First-principles data

Crystal, Space group, Case, Method, Remark, Result
Mo3ReS8, "Pmm2, no. 25", +1.5% uniaxial strain along [100], GFN1-xTB (tight binding), doubtful: it relaxed to a cell whose proportions differ from the given one's by over 8%, "density of states within about 0.4 eV of the Fermi level 0.225 states/eV per atom; energy relative to the unstrained cell 1.456 meV/atom; uniaxial stress, positive in tension 1.660 GPa"
CoInCu, "P3m1, no. 156", -, r2SCAN, -, density of states within about 0.4 eV of the Fermi level 0.464 states/eV per atom; largest spin moment on one atom 1.819 μB